DFT results

| Formula | Case | Functional | Remark | Thermochemical onset at 0 K [eV] |
|---|---|---|---|---|
| gas-phase dissociative ionization e⁻ + SiH2(SMe2) → SiH(SMe2)⁺ + H + 2 e⁻ | - | ωB97M-V//ωB97X-D3(BJ) | not checked against measurements | 9.44 |
| electron-induced ionization and fragmentation of an isolated Sc(SiH₃)₃ molecule into a rearranged Sc(SiH₃)₂⁺ ion and a neutral SiH₃ fragment (2 outgoing electrons) | - | PBE0-D3(BJ)//ωB97X-D3(BJ) | not checked against measurements | 8.13 |
| gas-phase ion-pair formation e⁻ + Ga(OMe)2 → Ga(OMe)⁺ + OCH3⁻ + e⁻ | - | PBE0-D3(BJ)//ωB97X-D3(BJ) | not checked against measurements | 8.91 |
| gas-phase dissociative electron attachment e⁻ + GeMe(OMe) → GeMe⁻ + OCH3 | - | r²SCAN-D4//ωB97X-D3(BJ) | not checked against measurements | 2.74 |
| the gas-phase dissociative electron attachment e⁻ + MoCl(NCMe) → Mo(NCMe) + Cl⁻ | NCMe: acetonitrile | B2GP-PLYP-D3(BJ)//ωB97X-D3(BJ) | not checked against measurements; a ground state's spin is unsure | 1.06 |
| dissociative (e,2e) ionization of gas-phase Ru(NH₃) to NH₃⁺ and neutral Ru | - | B2GP-PLYP-D3(BJ)//ωB97X-D3(BJ) | not checked against measurements; a ground state's spin is unsure; an atom's spin-orbit lowering may be too small | 10.44 |
| electron-impact cracking of MoO₂ClBr gas to MoOClBr⁺ + O + 2e⁻ | - | PBE0-D3(BJ)//ωB97X-D3(BJ) | not checked against measurements | 14.92 |
| gas-phase EI fragmentation pathway YBr₂ + e⁻ → YBr + Br⁺ + 2e⁻ | - | ωB97M-V//ωB97X-D3(BJ) | not checked against measurements | 15.88 |